DFT results

With r2SCAN+SOC, we obtain for intermetallic YHfCu4 (P4/mmm, No. 123) a near-Fermi-level density of states (DOS, window half-width ≈ 0.2 eV) of 0.387 states/eV per atom. With MS-B86bl, we obtain for intermetallic Au6CdAg (Cmmm, No. 65) a near-Fermi-level density of states (DOS, window half-width ≈ 0.2 eV) of 0.280 states/eV per atom. With DFT-r2SCAN, we obtain for SrPdCu4 (P-6m2) a near-Fermi-level density of states (DOS, window half-width ≈ 0.2 eV) of 0.281 states/eV per atom. Calculations on Ga5N2Sb3 (Imm2, No. 44) with DFT-PBEsol yield a near-Fermi-level density of states (DOS, window half-width ≈ 0.2 eV) of 0.243 states/eV per atom. With DFT-PBEsol, we obtain for SrLaCo2N2 (strontium lanthanum cobalt nitride) (P-4m2, No. 115) a near-Fermi-level density of states (DOS, window half-width ≈ 0.2 eV) of 0.516 states/eV per atom, a VRH shear modulus G of 55.56 GPa, a polycrystalline Young's modulus (Hill) of 145.5 GPa, an elastic stiffness coefficient c11 of 313.1 GPa, an elastic stiffness coefficient c12 of 47.35 GPa and an elastic stiffness coefficient c13 of 66.85 GPa. Calculations on TlGeP (P3m1, No. 156) with WC yield a near-Fermi-level density of states (DOS, window half-width ≈ 0.2 eV) of 0.047 states/eV per atom. With WC, we obtain for intermetallic NbW (Fd-3m, No. 227) (uniaxially strained by -2% along [001]) a near-Fermi-level density of states (DOS, window half-width ≈ 0.2 eV) of 0.631 states/eV per atom and an average electron speed at the Fermi level of 7.488 10⁵ m/s. Calculations on NbNiSi (niobium nickel silicide) (P-62m, No. 189) with DFT-HSE06 yield a near-Fermi-level density of states (DOS, window half-width ≈ 0.2 eV) of 0.442 states/eV per atom. With GW (G0W0 from PBE), we obtain for HfSeTe (P-3m1) a near-Fermi-level density of states (DOS, window half-width ≈ 0.2 eV) of 0.169 states/eV per atom. With mBEEF, we obtain for intermetallic AlLa2Y (I-4m2, No. 119) (remark: doubtful: the average over energy may be far from the value at the Fermi level itself, and can even change the other way) a near-Fermi-level density of states (DOS, window half-width ≈ 0.2 eV) of 1.308 states/eV per atom. Calculations on Sc3S2 (R-3m) (+2.4% uniaxial strain along [0001]) with DFT-r2SCAN yield a near-Fermi-level density of states (DOS, window half-width ≈ 0.2 eV) of 0.857 states/eV per atom, a direction-averaged ωp of 2.392 eV, an intraband plasma frequency ωp (E ∥ ab) of 2.208 eV, a bare c-axis plasma frequency ωp,c of 2.722 eV, a (ρλ)_avg over directions of 21.89 10⁻¹⁶ Ω m² and a basal-plane ρλ of 24.20 10⁻¹⁶ Ω m². With r2SCAN+rVV10, we obtain for Ba2PdCuP2 (barium palladium copper phosphide) (P-6m2, No. 187) a near-Fermi-level density of states (DOS, window half-width ≈ 0.2 eV) of 0.241 states/eV per atom. Calculations on BaCu3O4 (barium copper oxide) (Cmmm, No. 65) (under biaxial strain of +3% in the (010) plane, other dimensions fixed) with BEEF-vdW yield a near-Fermi-level density of states (DOS, window half-width ≈ 0.2 eV) of 0.290 states/eV per atom, a DOS spin polarization near EF of 9.35 %, a max. atomic spin moment ms of 0.324 Bohr magnetons, a ΔE vs. the undeformed cell of 13.58 meV per atom and an average in-plane stress (tensile positive) of 4.566 GPa. Calculations on CoPdSi2 (Pmc21) with r2SCAN+rVV10 yield a near-Fermi-level density of states (DOS, window half-width ≈ 0.2 eV) of 0.260 states/eV per atom. With TM, we obtain for PbHg4Te3Se2 (C2/m) a near-Fermi-level density of states (DOS, window half-width ≈ 0.2 eV) of 0.369 states/eV per atom. With HISS, we obtain for VTi3C2N2 (Cmmm, No. 65) a near-Fermi-level density of states (DOS, window half-width ≈ 0.2 eV) of 0.304 states/eV per atom. With MS-PBEl, we obtain for intermetallic Ta5Hg (P4/mmm, No. 123) (in the unit cell of Zr5Hg) a near-Fermi-level density of states (DOS, window half-width ≈ 0.2 eV) of 0.988 states/eV per atom. With r2SCAN-L, we obtain for MnP-type PdSi (biaxial ε∥ = -1.2%, (100) plane) a near-Fermi-level density of states (DOS, window half-width ≈ 0.2 eV) of 0.288 states/eV per atom and an average in-plane stress (tensile positive) of -2.684 GPa. Calculations on Nb2W3Mo4 (P-3m1) with AM05 yield a near-Fermi-level density of states (DOS, window half-width ≈ 0.2 eV) of 0.483 states/eV per atom. Calculations on intermetallic NbRu2RhAl2 (P4mm, No. 99) with WC yield a near-Fermi-level density of states (DOS, window half-width ≈ 0.2 eV) of 0.495 states/eV per atom. Calculations on Ga3GeSe2 (Immm, No. 71) with DFT-r2SCAN yield a near-Fermi-level density of states (DOS, window half-width ≈ 0.2 eV) of 0.215 states/eV per atom, a VRH shear modulus G of 42.14 GPa, a polycrystalline Young's modulus (Hill) of 103.9 GPa, a Poisson's ratio (Voigt–Reuss–Hill average) of 0.233, a longitudinal wave speed cL in a polycrystal of 4.451 km/s and an isotropic aggregate VS of 2.627 km/s. Calculations on Sc2TeS (R-3m) (on the lattice of Y2TeS) with DFT-PBEsol yield a near-Fermi-level density of states (DOS, window half-width ≈ 0.2 eV) of 0.534 states/eV per atom, an average electron speed at the Fermi level of 2.375 10⁵ m/s, a direction-averaged ωp of 1.630 eV, an intraband plasma frequency ωp (E ∥ ab) of 1.926 eV, a (ρλ)_avg over directions of 61.36 10⁻¹⁶ Ω m² and a basal-plane ρλ of 44.13 10⁻¹⁶ Ω m². With DFT-r2SCAN, we obtain for intermetallic ZrZn (P4/mmm, No. 123) a near-Fermi-level density of states (DOS, window half-width ≈ 0.2 eV) of 0.245 states/eV per atom and a ρλ along the c-axis of 60.46 10⁻¹⁶ Ω m². With MN12-SX, we obtain for YSi2 (P6/mmm) (+0.8% uniaxial strain along [0001]) a near-Fermi-level density of states (DOS, window half-width ≈ 0.2 eV) of 0.576 states/eV per atom and an average electron speed at the Fermi level of 7.110 10⁵ m/s.